First-principles data

formula & system & expt. & functional & remark & result \\
\hline
Li(110) on ZrSiO4(100) (zircon structure) & - & - & r2SCAN+rVV10 with HSE06 band edges & - & barrier height Φ_Bn 1.04 eV \\
Cu(111) bonded to Sb2O3(100) & - & - & r2SCAN+rVV10 with HSE06 band edges & - & barrier height Φ_Bn 1.20 eV \\
Cmcm ZrGe2(001) on Pnma LaGaO3(100) & - & - & r2SCAN+rVV10 with HSE06 band edges & this method failed a lab check: a barrier's change between two metals on one substrate & barrier height Φ_Bn 1.98 eV; barrier height Φ_Bp 3.52 eV \\
CrB/Si(001) interface & - & - & r2SCAN with HSE06 band edges & this method failed its lab check & barrier height Φ_Bn 0.61 eV; barrier height Φ_Bp 0.51 eV \\
Pt/α-Ga2O3(0001) interface & - & Pt on Ga2O3 (β): Schottky barrier for electrons 1.58 eV (single crystal, (010) face, 300 K, internal photoemission) & r2SCAN with HSE06 band edges & this method failed its lab check & barrier height Φ_Bn 0.88 eV; barrier height Φ_Bp 3.74 eV \\
TaNi2/SiGe(001) interface & - & - & r2SCAN with HSE06 band edges & this method failed its lab check & barrier height Φ_Bn 0.71 eV; barrier height Φ_Bp 0.33 eV \\
NiSi(101)/Si(111) interface with In substituted for Si & 1.95·10¹⁴ at./cm² & - & hybrid DFT (HSE06) & an idealized interface; the same calculation in r2SCAN failed its lab check & Schottky barrier height for electrons, φ_Bn 0.64 eV; Schottky barrier height to p-type material, φ_Bp 0.52 eV \\
P-6m2 MoC(11-20) on P63/mmc LiNbO2(0001) & - & - & r2SCAN+rVV10 with HSE06 band edges & this method failed a lab check: a barrier's change between two metals on one substrate & barrier height Φ_Bn 1.93 eV; barrier height Φ_Bp 0.43 eV \\
NiGe(101)/Ge(111) interface with As substituted for Ge & 1.79·10¹⁴ at./cm² & - & DFT (r2SCAN) & a lone dopant may differ; an idealized interface; this method failed its lab check & Schottky barrier height for electrons, φ_Bn 0.27 eV; Schottky barrier height to p-type material, φ_Bp 0.09 eV \\
WSi2/β-Ga2O3(100) interface & - & - & r2SCAN with HSE06 band edges & this method failed its lab check & barrier height Φ_Bn 0.49 eV; barrier height Φ_Bp 3.70 eV \\
Ni(001) bonded to LaPO4(010) & - & - & r2SCAN+rVV10 with HSE06 band edges & - & barrier height Φ_Bn 3.82 eV \\
Hf2Pd/4H-SiC(000-1) interface & - & - & r2SCAN with HSE06 band edges & this method failed its lab check & barrier height Φ_Bn 0.67 eV; barrier height Φ_Bp 2.46 eV \\
NbRh3/AlN(000-1) interface & - & - & r2SCAN with HSE06 band edges & this method failed its lab check & barrier height Φ_Bn 2.43 eV; barrier height Φ_Bp 3.18 eV \\
film of Nb5Se4(100) [I4/m] on Sb2S3(100) [Pnma] & - & - & r2SCAN+rVV10 with HSE06 band edges & this method failed a lab check: a barrier's change between two metals on one substrate & barrier height Φ_Bn 0.60 eV; barrier height Φ_Bp 1.18 eV \\
film of WC(10-10) [P-6m2] on Sb2Se3(100) [Pnma] & - & - & r2SCAN+rVV10 with HSE06 band edges & this method failed a lab check: a barrier's change between two metals on one substrate & barrier height Φ_Bn 1.04 eV; barrier height Φ_Bp 0.30 eV \\
film of LaSn3(110) [Pm-3m] on CdS(110) [F-43m] & - & - & r2SCAN+rVV10 with HSE06 band edges & this method failed a lab check: a barrier's change between two metals on one substrate & barrier height Φ_Bn 0.15 eV; barrier height Φ_Bp 1.96 eV \\